Simulation summary

Hf₃N₄ (trihafnium tetranitride) (I4̄3d) by r2SCAN meta-GGA → mean atomic volume 15 Å³/atom
ScAlN₂ (R3̄m) by rev-vdW-DF2 → mean atomic volume 10 Å³/atom